Within TM, 1T-palladium diselenide is found to have a calculated energy gap of 0.00 eV. As measured, PdSe2 (orthorhombic, Pbca) has a band gap of 0.4 eV (polycrystal, thermal gap, p-type).

AgAlSeSO8 (C2/m) (C2/m configuration, 0% heteroatomic pairs) was studied in r²SCAN (remark: doubtful: it relaxed to a cell whose proportions differ from the given one's by over 8%), where its relative energy E_rel (reference: Cm ordering) equals 2.245 meV/atom.

Pt4AuCu5 (P4/mmm) was studied in PBEsol, where its average DOS within approximately ±0.2 eV of the Fermi level equals 0.710 states/eV per atom.

PtTi4Al5 (P4/m) (at the lattice parameters of PtNi4Al5) was studied in PBEsol, where its average DOS within approximately ±0.2 eV of the Fermi level equals 0.505 states/eV per atom.

Within rVV10, HgMoO4 (I41/a) is found to have a calculated energy gap of 1.54 eV.

ordered InTe0.5Se0.5 (Fmmm) was studied in r²SCAN, where its calculated direct band gap equals 0.196 eV.

Within BEEF-vdW, Ti4CrN5 (R-3m) (on the lattice of Hf4CrN5) is found to have a magnetic moment of 0.27 μB per atom.

Within PET-OMAD-S (machine-learned potential), NiAs-type magnesium telluride (-1% strain applied along the [11-20] axis) is found to have an elastic strain energy of 0.532 meV/atom and a σ_uniaxial (tensile > 0) of -0.664 GPa.

Sc5AgS8 (F-43m) was studied in r²SCAN, where its directional harmonic mean hole mass ⟨1/mh*⟩⁻¹ equals 0.887 m₀.

Within PET-OMAD-S (machine-learned potential), CsCl3 (R-3m) is found to have a lowest ω_opt(Γ) (< 0 if imaginary) of 40.62 cm^-1.

In2AlS4 (I-4) was studied in r²SCAN, where its heat of formation equals -0.80 eV/atom.

NbRh2Co (P4/mmm) was studied in SCAN+rVV10, where its atomic volume equals 13.4 Å³ per atom.

Sc2In3AlN6 (P3m1) was studied in SevenNet-l3i5 (machine-learned potential), where its heat of formation equals -0.65 eV/atom.

C10H6Br2AgI4N2 (P-1) (at a pressure of 3 GPa) was studied in r2SCAN+D3(BJ)-ATM (remark: doubtful: the average over energy may be far from the value at the Fermi level itself, and can even change the other way), where its average DOS within approximately ±0.4 eV of the Fermi level equals 0.118 states/eV per atom.

Hf3PtS8 (P-3m1) was studied in r2SCAN+D3(BJ), where its ρ equals 6.412 g cm⁻³, its average nearest-neighbor distance ⟨dNN⟩ equals 2.496 Å, its a-axis lattice constant equals 3.597 Å, its c equals 22.81 Å and its mean S-site bond distance (CN = 3) equals 2.496 Å.

ordered Hf0.2Ti0.8C (R-3m) was studied in PET-OMat-S (machine-learned potential), where its G_VRH equals 161.6 GPa, its aggregate Young's modulus Y (VRH) equals 396.1 GPa, its elastic constant C11 equals 454.6 GPa, its elastic constant C12 equals 135.9 GPa, its elastic constant C13 equals 135.9 GPa and its elastic constant C33 equals 440.4 GPa.

Within SevenNet-0 (machine-learned potential), Sc2Sn3N4 (P-3m1) is found to have a heat of formation of -0.58 eV/atom.

Within MACE-MPA-0 (machine-learned potential), HfTaCoSi2 (I-4m2) is found to have a heat of formation of -0.20 eV/atom.

Within r2SCAN+D3(BJ), In2Ga4Te3S3 (Cm) (+2.25% shear strain between [010] and [001]) is found to have an elastic strain energy of 0.464 meV/atom and a shearing stress (τ) of 0.243 GPa.

ordered Al0.8Ga0.2As (I-4) was studied in LDA, where its heat of formation equals -0.44 eV/atom.

Within PBEsol, MgGa2SnO6 (R3) is found to have a conduction-band effective mass of 0.24 m₀.

CrPt4Zn (P4/mmm) was studied in PBEsol (remark: not the ground state), where its calculated energy gap equals 0.00 eV.

InAl5P2As4 (Cm) (at the lattice parameters of InAl5P2Sb4) was studied in HSE06, where its calculated energy gap equals 1.30 eV.

Within PBEsol, Ta2Nb2TiN5 (P-6m2) is found to have an atomic volume of 10.4 Å³ per atom.